First-principles data

transition-state theory with Eckart tunneling on ωB97M-V//ωB97X-D3(BJ) gives the exchange reaction CoCl<sub>2</sub>(g) + SiH<sub>2</sub>I<sub>2</sub>(g) → CoClI(g) + SiH<sub>2</sub>ClI(g) (remark: not checked against measurements) a log10 of the ratio of reaction rate to collision rate at 100 °C in the high-pressure limit of -6.9, a log10 of the ratio of reaction rate to collision rate at 200 °C in the high-pressure limit of -6.5, a log10 of the ratio of reaction rate to collision rate at 300 °C in the high-pressure limit of -6.1 and a log10 of the ratio of reaction rate to collision rate at 400 °C in the high-pressure limit of -5.9.

transition-state theory with Eckart tunneling on ωB97M-V//ωB97X-D3(BJ) predicts that the gas-phase oxygen transfer NbHCp2 + N2O → NbH(O)Cp2 + N2 (remark: this method missed its lab check on rates; needs a change of spin, so may be far slower; a far lower saddle may exist; overstated, as the saddle lies below the reactants) has a log10(k<sub>∞</sub>/k<sub>coll</sub>) at 100 °C on the singlet surface of 0.0, a log10(k<sub>∞</sub>/k<sub>coll</sub>) at 200 °C on the singlet surface of -0.1, a log10(k<sub>∞</sub>/k<sub>coll</sub>) at 300 °C on the singlet surface of -0.6 and a log10(k<sub>∞</sub>/k<sub>coll</sub>) at 400 °C on the singlet surface of -1.2.

transition-state theory with Eckart tunneling on ωB97M-V//ωB97X-D3(BJ) predicts that the exchange reaction RuHF<sub>4</sub>(g) + SiH<sub>4</sub>(g) → RuH<sub>2</sub>F<sub>3</sub>(g) + SiH<sub>3</sub>F(g) (remark: not checked against measurements; needs a change of spin, so may be far slower) has a log10 of the reaction probability per collision at 100 °C, quartet path, high-pressure limit of -9.7, a log10 of the reaction probability per collision at 200 °C, quartet path, high-pressure limit of -8.5, a log10 of the reaction probability per collision at 300 °C, quartet path, high-pressure limit of -7.6 and a log10 of the reaction probability per collision at 400 °C, quartet path, high-pressure limit of -7.0.

transition-state theory with Eckart tunneling on ωB97M-V//ωB97X-D3(BJ) gives the gas-phase ligand exchange AlH2F + SiH4 → AlH3 + SiH3F (remark: not checked against measurements) a log10 of the ratio of reaction rate to collision rate at 100 °C in the high-pressure limit of -11.3, a log10 of the ratio of reaction rate to collision rate at 200 °C in the high-pressure limit of -9.7, a log10 of the ratio of reaction rate to collision rate at 300 °C in the high-pressure limit of -8.6 and a log10 of the ratio of reaction rate to collision rate at 400 °C in the high-pressure limit of -7.8.

transition-state theory with Eckart tunneling on ωB97M-V//ωB97X-D3(BJ) gives the gas-phase protolysis TaH3Cp2 + CH3CH2OH → TaH2(CH3CH2O)Cp2 + H2 (remark: this method missed its lab check on rates) a log10 of the ratio of reaction rate to collision rate at 100 °C in the high-pressure limit of -23.1, a log10 of the ratio of reaction rate to collision rate at 200 °C in the high-pressure limit of -19.4, a log10 of the ratio of reaction rate to collision rate at 300 °C in the high-pressure limit of -17.0 and a log10 of the ratio of reaction rate to collision rate at 400 °C in the high-pressure limit of -15.2.

transition-state theory with Eckart tunneling on ωB97M-V//ωB97X-D3(BJ) gives the gas-phase ligand exchange SiH2I2 + Al(N(CH3)2)3 → SiH2IN(CH3)2 + Al(N(CH3)2)2I (remark: not checked against measurements; overstated, as the saddle lies below the reactants) a log10 of the ratio of reaction rate to collision rate at 100 °C in the high-pressure limit of -5.3, a log10 of the ratio of reaction rate to collision rate at 200 °C in the high-pressure limit of -5.5, a log10 of the ratio of reaction rate to collision rate at 300 °C in the high-pressure limit of -5.7 and a log10 of the ratio of reaction rate to collision rate at 400 °C in the high-pressure limit of -5.7.

transition-state theory with Eckart tunneling on ωB97M-V//ωB97X-D3(BJ) gives the exchange reaction SiHCl<sub>2</sub>CH<sub>2</sub>CH<sub>3</sub>(g) + Zn(C<sub>2</sub>H<sub>5</sub>)<sub>2</sub>(g) → SiHCl(CH<sub>2</sub>CH<sub>3</sub>)<sub>2</sub>(g) + Zn(C<sub>2</sub>H<sub>5</sub>)Cl(g) (remark: not checked against measurements) a log10 of the ratio of reaction rate to collision rate at 100 °C in the high-pressure limit of -19.1, a log10 of the ratio of reaction rate to collision rate at 200 °C in the high-pressure limit of -16.4, a log10 of the ratio of reaction rate to collision rate at 300 °C in the high-pressure limit of -14.7 and a log10 of the ratio of reaction rate to collision rate at 400 °C in the high-pressure limit of -13.5.

transition-state theory with Eckart tunneling on ωB97M-V//ωB97X-D3(BJ) predicts that the gas-phase protolysis Co(EtCp)2 + CH3OH → Co(CH3O)(EtCp) + EtCpH (EtCpH: 1-ethylcyclopentadiene) (remark: this method missed its lab check on rates; needs a change of spin, so may be far slower; another path, which needs no crossing of spins, may set the rate) has a log10 of the reaction probability per collision at 100 °C, quartet path, high-pressure limit of -13.6, a log10 of the reaction probability per collision at 200 °C, quartet path, high-pressure limit of -11.8, a log10 of the reaction probability per collision at 300 °C, quartet path, high-pressure limit of -10.6 and a log10 of the reaction probability per collision at 400 °C, quartet path, high-pressure limit of -9.7.

transition-state theory with Eckart tunneling on ωB97M-V//ωB97X-D3(BJ) gives the gas-phase abstraction Cu(P(CH3)3)Cp + O → Cu(P(CH2)(CH3)2)Cp + OH (remark: not checked against measurements; in ωB97M-V at 300 °C it's limited by collisions, so only an upper bound; overstated, as the saddle lies below the reactants; the pair may be trapped as a complex) a log10 of the ratio of reaction rate to collision rate at 100 °C in the high-pressure limit of 0.0, a log10 of the ratio of reaction rate to collision rate at 200 °C in the high-pressure limit of 0.0, a log10 of the ratio of reaction rate to collision rate at 300 °C in the high-pressure limit of 0.0 and a log10 of the ratio of reaction rate to collision rate at 400 °C in the high-pressure limit of 0.0.

transition-state theory with Eckart tunneling on ωB97M-V//ωB97X-D3(BJ) (ωB97X-V for some structures) gives the bimolecular gas-phase insertion step SiCl₂ + RuCl₂(CO)₃ → Ru(SiCl₃)Cl(CO)₃ (remark: this method missed its lab check on rates; in ωB97M-V at 300 °C it's limited by collisions, so only an upper bound; overstated, as the saddle lies below the reactants; may be far slower at low pressure) a log10 of the ratio of reaction rate to collision rate at 100 °C in the high-pressure limit of 0.0, a log10 of the ratio of reaction rate to collision rate at 200 °C in the high-pressure limit of 0.0, a log10 of the ratio of reaction rate to collision rate at 300 °C in the high-pressure limit of 0.0 and a log10 of the ratio of reaction rate to collision rate at 400 °C in the high-pressure limit of 0.0.

transition-state theory with Eckart tunneling on ωB97M-V//ωB97X-D3(BJ) predicts that the reaction of SiHF<sub>2</sub>N(CH<sub>3</sub>)<sub>2</sub> with HF to form SiF<sub>3</sub>N(CH<sub>3</sub>)<sub>2</sub> and H<sub>2</sub> in the gas phase (remark: this method missed its lab check on rates) has a log10 of the ratio of reaction rate to collision rate at 100 °C in the high-pressure limit of -18.9, a log10 of the ratio of reaction rate to collision rate at 200 °C in the high-pressure limit of -16.0, a log10 of the ratio of reaction rate to collision rate at 300 °C in the high-pressure limit of -14.0 and a log10 of the ratio of reaction rate to collision rate at 400 °C in the high-pressure limit of -12.5.

transition-state theory with Eckart tunneling on ωB97M-V//ωB97X-D3(BJ) predicts that the gas-phase abstraction Rh(acac)(cod) + CH3 → Rh(CH3C(O)CHC(CH2)O)(cod) + CH4 (acac: acetylacetonate, cod: 1,5-cyclooctadiene) (remark: not checked against measurements) has a log10 of the ratio of reaction rate to collision rate at 100 °C in the high-pressure limit of -9.0, a log10 of the ratio of reaction rate to collision rate at 200 °C in the high-pressure limit of -8.1, a log10 of the ratio of reaction rate to collision rate at 300 °C in the high-pressure limit of -7.4 and a log10 of the ratio of reaction rate to collision rate at 400 °C in the high-pressure limit of -6.9.

transition-state theory with Eckart tunneling on ωB97M-V//ωB97X-D3(BJ) gives the reaction of Al(CH<sub>3</sub>)ClF with HF to form AlClF<sub>2</sub> and CH<sub>4</sub> in the gas phase (remark: this method missed its lab check on rates; overstated, as the saddle lies below the reactants) a log10 of the ratio of reaction rate to collision rate at 100 °C in the high-pressure limit of -1.8, a log10 of the ratio of reaction rate to collision rate at 200 °C in the high-pressure limit of -2.3, a log10 of the ratio of reaction rate to collision rate at 300 °C in the high-pressure limit of -2.6 and a log10 of the ratio of reaction rate to collision rate at 400 °C in the high-pressure limit of -2.7.

transition-state theory with Eckart tunneling on ωB97M-V//ωB97X-D3(BJ) gives the gas-phase protolysis BCl3 + PH3 → BCl2PH2 + HCl (remark: this method missed its lab check on rates) a log10 of the ratio of reaction rate to collision rate at 100 °C in the high-pressure limit of -22.8, a log10 of the ratio of reaction rate to collision rate at 200 °C in the high-pressure limit of -18.8, a log10 of the ratio of reaction rate to collision rate at 300 °C in the high-pressure limit of -16.1 and a log10 of the ratio of reaction rate to collision rate at 400 °C in the high-pressure limit of -14.1.

transition-state theory with Eckart tunneling on ωB97M-V//ωB97X-D3(BJ) predicts that the exchange reaction GeH<sub>2</sub>(CH<sub>3</sub>)<sub>2</sub>(g) + Al(CH<sub>3</sub>)<sub>3</sub>(g) → GeH(CH<sub>3</sub>)<sub>3</sub>(g) + AlH(CH<sub>3</sub>)<sub>2</sub>(g) (remark: not checked against measurements) has a log10 of the ratio of reaction rate to collision rate at 100 °C in the high-pressure limit of -19.6, a log10 of the ratio of reaction rate to collision rate at 200 °C in the high-pressure limit of -16.7, a log10 of the ratio of reaction rate to collision rate at 300 °C in the high-pressure limit of -14.7 and a log10 of the ratio of reaction rate to collision rate at 400 °C in the high-pressure limit of -13.4.

transition-state theory with Eckart tunneling on ωB97M-V//ωB97X-D3(BJ) gives the exchange reaction Ti(CH<sub>3</sub>)Cl<sub>3</sub>(g) + Zn(C<sub>2</sub>H<sub>5</sub>)<sub>2</sub>(g) → Ti(C<sub>2</sub>H<sub>5</sub>)Cl<sub>3</sub>(g) + Zn(C<sub>2</sub>H<sub>5</sub>)(CH<sub>3</sub>)(g) (remark: not checked against measurements; a lower saddle may exist) a log10 of the ratio of reaction rate to collision rate at 100 °C in the high-pressure limit of -10.3, a log10 of the ratio of reaction rate to collision rate at 200 °C in the high-pressure limit of -9.6, a log10 of the ratio of reaction rate to collision rate at 300 °C in the high-pressure limit of -9.1 and a log10 of the ratio of reaction rate to collision rate at 400 °C in the high-pressure limit of -8.7.